Computed values

At the r2SCAN+rVV10 level, alpha-PbO2-type calcium chloride shows an average Bader volume of Ca of 13.2 Å³ and an average Bader volume of Cl of 34.0 Å³.
At the r²SCAN level, YSc<sub>2</sub>GeC in P4/mmm shows an average Bader volume of Y of 15.5 Å³, an average Bader volume of Sc of 12.2 Å³, an average Bader volume of Ge of 37.7 Å³ and an average Bader volume of C of 17.8 Å³.
According to r²SCAN, BaRhIn<sub>2</sub> in Cmcm has an average Bader volume of Ba of 27.6 Å³, an average Bader volume of Rh of 24.4 Å³ and an average Bader volume of In of 26.4 Å³.
According to r²SCAN, SrPt<sub>2</sub>Zn in R-3m has an average Bader volume of Sr of 17.2 Å³, an average Bader volume of Pt of 22.8 Å³ and an average Bader volume of Zn of 13.0 Å³.
According to r²SCAN, Cs<sub>2</sub>C<sub>2</sub> (cesium acetylide) in P-62m has an average Bader volume of Cs of 40.1 Å³ and an average Bader volume of C of 23.6 Å³.
At the r²SCAN level, ZrCuZn<sub>2</sub> in F-43m shows an average Bader volume of Zr of 14.3 Å³, an average Bader volume of Cu of 15.8 Å³ and an average Bader volume of Zn of 15.3 Å³.
According to r²SCAN, Er<sub>3</sub>Pt<sub>4</sub> in R-3 has an average Bader volume of Er of 14.2 Å³ and an average Bader volume of Pt of 23.9 Å³.
At the r2SCAN+rVV10 level, Rb<sub>3</sub>GaSe<sub>3</sub> in C2/m shows an average Bader volume of Rb of 30.1 Å³, an average Bader volume of Ga of 14.9 Å³ and an average Bader volume of Se of 44.2 Å³.
According to r²SCAN, Y2CuSn4 in Amm2 has an average Bader volume of Y of 17.7 Å³, an average Bader volume of Cu of 16.9 Å³ and an average Bader volume of Sn of 29.7 Å³.
At the r²SCAN level, K<sub>4</sub>Pb<sub>3</sub>O<sub>8</sub> in R-3m shows an average Bader volume of K of 20.1 Å³, an average Bader volume of Pb of 15.3 Å³ and an average Bader volume of O of 17.1 Å³.
According to r2SCAN+rVV10, C<sub>32</sub>H<sub>36</sub>Br<sub>2</sub>N<sub>4</sub> in P-1 has an average Bader volume of C of 9.2 Å³, an average Bader volume of H of 6.5 Å³, an average Bader volume of N of 14.1 Å³ and an average Bader volume of Br of 33.9 Å³.
At the r²SCAN level, Fe<sub>8</sub>Co in I4/mmm shows an average Bader volume of Fe of 11.6 Å³ and an average Bader volume of Co of 12.0 Å³.
According to r²SCAN, orthorhombic erbium pentaphosphate has an average Bader volume of Er of 12.4 Å³, an average Bader volume of P of 2.8 Å³ and an average Bader volume of O of 15.4 Å³.
At the r²SCAN level, YAgGa<sub>5</sub> in P4/mmm shows an average Bader volume of Y of 15.3 Å³, an average Bader volume of Ag of 19.5 Å³ and an average Bader volume of Ga of 20.1 Å³.
At the r2SCAN+rVV10 level, Cs<sub>2</sub>MgTiTe<sub>4</sub> in Fddd shows an average Bader volume of Cs of 42.1 Å³, an average Bader volume of Mg of 7.1 Å³, an average Bader volume of Ti of 12.5 Å³ and an average Bader volume of Te of 56.1 Å³.
At the r²SCAN level, KBaCuH<sub>4</sub> in P2<sub>1</sub>/m shows an average Bader volume of K of 25.4 Å³, an average Bader volume of Ba of 28.1 Å³, an average Bader volume of Cu of 17.8 Å³ and an average Bader volume of H of 13.9 Å³.
According to r2SCAN+rVV10, hexagonal Sb<sub>2</sub>Te in P-3m1 has an average Bader volume of Sb of 29.9 Å³ and an average Bader volume of Te of 35.6 Å³.
According to r²SCAN, PbS<sub>3</sub>O<sub>10</sub> in Pbcn has an average Bader volume of Pb of 21.3 Å³, an average Bader volume of S of 4.0 Å³ and an average Bader volume of O of 15.8 Å³.
According to r²SCAN, Sc<sub>3</sub>Ni<sub>2</sub>IrAl<sub>3</sub> in P-62m has an average Bader volume of Sc of 11.2 Å³, an average Bader volume of Ni of 25.1 Å³, an average Bader volume of Ir of 34.6 Å³ and an average Bader volume of Al of 9.8 Å³.
At the r2SCAN+rVV10 level, Rb<sub>2</sub>LiCaBr<sub>5</sub> in Cmc2<sub>1</sub> shows an average Bader volume of Rb of 28.1 Å³, an average Bader volume of Li of 4.0 Å³, an average Bader volume of Ca of 13.9 Å³ and an average Bader volume of Br of 43.3 Å³.
At the r²SCAN level, YCo<sub>2</sub>B<sub>2</sub> in C2/c shows an average Bader volume of Y of 13.7 Å³, an average Bader volume of Co of 13.0 Å³ and an average Bader volume of B of 9.6 Å³.
According to r²SCAN, Zr<sub>2</sub>TiNi<sub>3</sub>PdAs<sub>4</sub> in Pm has an average Bader volume of Zr of 13.6 Å³, an average Bader volume of Ti of 10.7 Å³, an average Bader volume of Ni of 13.0 Å³, an average Bader volume of Pd of 17.9 Å³ and an average Bader volume of As of 20.6 Å³.
At the r²SCAN level, VMo<sub>5</sub>Al<sub>2</sub> in P-4m2 shows an average Bader volume of V of 11.2 Å³, an average Bader volume of Mo of 17.9 Å³ and an average Bader volume of Al of 9.2 Å³.
At the r2SCAN+U level, KFePdF<sub>6</sub> in P312 shows an average Bader volume of K of 20.7 Å³, an average Bader volume of Fe of 7.3 Å³, an average Bader volume of Pd of 15.7 Å³ and an average Bader volume of F of 16.2 Å³.